First-principles data

compound & symmetry & case & method & net spin magnetization integrated over the cell [μ_B] & largest local spin magnetic moment μ_spin [μ_B] \\
\hline
TiO2 & P6_222 & Er_Ti center, 1 in 9 & DFT (PBEsol) & 4 & 3.066 \\